## ZnO (P63mc) with Mo on 1.39% of the Zn sites (5.9×10²⁰ cm⁻³), periodic array of neutral dopants, at the undoped r2SCAN lattice, site symmetry 3m, no spin-orbit coupling
r²SCAN results
remark: the same calculation in HSE06 missed its lab check
computed ΔEg (undoped host, same electron density, jellium background): -0.025 eV
shift of the absorption edge to higher energy in the dopant-free host with the same number of extra electrons in jellium: 1.335 eV
optical effective mass m*_opt of the dopant-free host with as many extra electrons and a uniform neutralizing background: 0.469 m_0
unscreened plasma frequency of the undoped host with the same number of electrons in a jellium background: 1.86 eV

## In-Ga-Zn oxide (amorphous, 5:1:6 metal atomic ratio), In atom (bonded to 6 O; 3.38 Å from the defect) at an O vacancy holding one H (charge +1; as H on metal; the missing O was bonded to 2 In and 2 Zn; nearest metals In at 1.8 Å, In at 2.1 Å, Zn at 2.4 Å, Zn at 2.7 Å and Zn at 2.9 Å)
r²SCAN results
remark: such values missed their lab check, which had only other elements; a learned potential made the glass; includes a lasting rearrangement of the glass; the sign means little, as η is near 1
nuclear quadrupole interaction constant C_Q(¹¹⁵In): -111 MHz
EFG asymmetry parameter η: 0.90

## low-density amorphous InGaZnO₄ (5.53 g/cm³), O atom (of a hydroxyl; neighbours In at 2.18 Å (which has 6 O), In at 2.25 Å (6 O); H at 0.967 Å; 0.97 Å from the defect) at interstitial H (charge +1; as a hydroxyl; nearest metals In at 2.7 Å, In at 2.8 Å, In at 3.0 Å, Ga at 3.2 Å and Ga at 3.3 Å)
r²SCAN results
remark: not checked against measurements; a learned potential made the glass; includes a lasting rearrangement of the glass; without the cell's charged background, about 0.2 eV higher per unit of positive charge; with the core hole its sign may differ
initial-state O 1s core-level binding energy shift relative to the O average in the defect-free film: 0.31 eV
initial-state O 1s core-level binding energy shift relative to the same atom in the defect-free structure: 0.59 eV

## ZrC (space group Fm-3m), in tension along [100], other stresses relaxed
r²SCAN results
remark: past the first instability in r2SCAN
true tensile stress σ at ε = 10%: 25.4 GPa
true tensile stress σ at ε = 12.5%: 27.9 GPa
true tensile stress σ at ε = 15%: 29.5 GPa
true tensile stress σ at ε = 17.5%: 30.4 GPa
true tensile stress σ at ε = 20%: 30.7 GPa
true tensile stress σ at ε = 22.5%: 30.6 GPa

## H₃PO₄-induced splitting of Si(OSiH₃)(OH)₂-OSiH₃ (SiO₂ model cluster) at its Si–O bond under aqueous conditions, 6 further explicit waters, etchant at 1 mol/L, associative path
LC-ωPBE-D3(BJ)/SMD//B3LYP-D4 results
remark: this method missed its lab check
Gibbs free energy change from the separated reactants to the product complex at 25 °C: 30.4 kJ/mol

## In-Ga-Zn oxide (amorphous, 1:4:1 metal atomic ratio), H atom (neighbours Ga at 1.56 Å (which has 3 O); nearest O at 2.66 and 2.74 Å; H at 2.25 Å) at an O vacancy holding two H (charge 0; as two H on metals; the missing O was bonded to 1 In, 1 Ga and 1 Zn; nearest metals Ga at 1.7 Å, Zn at 2.1 Å, In at 2.3 Å, Ga at 3.3 Å and Ga at 3.7 Å)
r²SCAN results
remark: such values missed their lab check, which had only other elements; a learned potential made the glass
²H QCC (C_Q): 0.071 MHz
EFG asymmetry parameter η: 0.14

## the aqueous cleavage of the Ge-O bond of Ge(OH)3-OGe(OH)3 (a cluster model of GeO2) by acid hydrolysis with H3O⁺, 6 further explicit waters, etchant at 1 mol/L, associative path
LC-ωPBE-D3(BJ)/SMD//B3LYP-D4 results
remark: this method missed its lab check; probably too high, as the hydronium must stay beside the bond
reactant-complex free energy at 25 °C, referenced to the free reactants: 20.8 kJ/mol
G_rel of the 1st TS (forming Ge–O bond, 25 °C, zero at separated reactants): 48.7 kJ/mol
G(first intermediate, adduct) − G(separated reactants) at 25 °C: 37.8 kJ/mol
Gibbs free energy change from the isolated reactants to the second transition state (hydrogen transfer) at 25 °C: 43.5 kJ/mol
free energy of intermediate 2 (an adduct) with respect to the isolated reactants at 25 °C: 42.5 kJ/mol
Gibbs free energy of TS3 (H transfer) relative to the separated reactants at 25 °C: 46.5 kJ/mol

## monoclinic gallia, N–Mg defect pair (N_O–Mg_Ga), charge 0, on the O site with 3 Ga at 1.84 to 1.94 Å and the Ga site with 6 O at 1.94 to 2.07 Å, atom: N with 1 O at 1.57 Å, 2 Ga at 1.93 Å and 1 Mg at 2.12 Å, part of the defect
r²SCAN ΔSCF results
remark: such values missed their lab check
ΔEB(N 1s) relative to N_O (q = -1): 3.25 eV
N 1s BE shift due to initial-state effects, relative to the N-on-O defect at q = -1: 2.96 eV
final-state contribution to the N 1s core-level shift relative to N on the O site in charge state -1: 0.29 eV

## the reaction Si3H8* → SiH3SiH2SiH2* + H* on Co/Si-terminated CoSi(100) precovered with 3.4 CO per nm², 1.17 nm² cell
harmonic transition-state theory on rev-vdW-DF2 results
remark: this method missed its lab check on clean surfaces' barriers; it may split as it lands
log10 kf(200 °C) in s⁻¹: 12.2
log10 kf(300 °C) in s⁻¹: 12.5
log10 kf(400 °C) in s⁻¹: 12.7

## bare Ru(0001), band of the C-H stretch of CH bonded to two C, Pt and Ru (4 modes per cell) at the reacting site after the step Pt(MeCp)Me3 → C9H15Pt* + H* (Pt(MeCp)Me3 dissociates at a C-H bond of the ring's methyl), 1.0 nm² cell
rev-vdW-DF2 results
remark: not checked against measurements; the product may have lower forms
IIR per cell (E ⊥ surface): 0.5 km/mol

## amorphous In-Zn mixed oxide with a molar In-to-Zn ratio of 1:2, O atom (bonded to 1 In and 2 Zn; 3.73 Å from the defect) at an O vacancy holding two H (charge +2; as one H on metal and a hydroxyl; the missing O was bonded to 2 In and 2 Zn; nearest metals In at 2.1 Å, Zn at 2.1 Å, Zn at 2.4 Å, In at 2.8 Å and Zn at 3.0 Å)
HSE06 on r²SCAN geometries results
remark: such values missed their lab check; a learned potential made the glass
¹⁷O quadrupolar coupling constant C_Q: -3.20 MHz

## α-AlF3(01-12) at its fivefold site, reaction Al(CF3COO)* + 2 F* → Al vacancy + AlF2(CF3COO)(g) at a top Al atom (originally bonded to 5 F), 1.92 nm² cell
HSE06-D3(BJ)//r²SCAN+rVV10 results
remark: not checked against measurements
energy cost of releasing the etch product from the surface into the gas phase: 6.00 eV